DFT results

* KInSbH (space group R3m, #160): r2SCAN+rVV10 energy above hull 24 meV/atom, cohesive energy 2.54 eV/atom, density 4.01 g/cm³, formation energy with spin-orbit coupling -0.367 eV/atom